First-principles data

## H loss from Ta(CH3O)3(NH2)* to give Ta(CH3O)3(NH)* and H* on the N-terminated (10-11) facet of epsilon-TaN
RPBE//rev-vdW-DF2 results
remark: a stray imaginary mode, so a lower structure may lie near
forward barrier Ea,fwd, referenced to the adsorbed reactant: 1.02 eV

## CH3F(ads) on RuAl(100) with Al termination
detailed balance with unit sticking on optB88-vdW//rev-vdW-DF2 results
remark: the same calculation in rev-vdW-DF2 missed its lab check on binding energies
common logarithm of the desorption rate coefficient k_des in s⁻¹ at 200 °C: 11.6
common logarithm of the desorption rate coefficient k_des in s⁻¹ at 300 °C: 12.1
common logarithm of the desorption rate coefficient k_des in s⁻¹ at 400 °C: 12.3